Calculated properties

Task: estimate the r2SCAN+rVV10 result for bis(tert-butylimido)bis(dimethylamido)molybdenum adsorbed on a full inhibitor layer of acetic acid (bound by AcOH + OH* → C2H3O2* + H2O; 3.4 per nm²), less one molecule per cell, on a-SiO2 with a surface OH coverage of 4.1 per nm² (supercell area of 1.45 nm²) (remark: one patch of a glass that a learned potential made; the slab has a lower form).
Answer: shortest distance from the molecule's H to the surface's Si 3.05 Å, height of the precursor's Mo above the undisturbed layer's top heavy atom 0.0 Å and net Bader charge of the adsorbed molecule 0.04 e

Q: What does r2SCAN+rVV10 give for butanethiol adsorbed on Si(110) slab with one H adsorbed on each Si atom of the top layer (supercell area of 1.25 nm²)?
A: The shortest distance from the molecule's H to the surface's Si is 3.02 Å.

Q: What does r2SCAN+rVV10 give for (1-ethyl-1,4-cyclohexadiene)(ethylbenzene)ruthenium adsorbed on amorphous Si3N4 with 4.3 NH2 and 4.3 NH per nm² (1.16 nm² cell) (remark: crowded by its periodic images; one patch of a glass that a learned potential made; the slab has a lower form)?
A: The shortest distance from the molecule's H to the surface's Si is 2.91 Å and the net Bader charge of the adsorbed molecule is -0.02 e.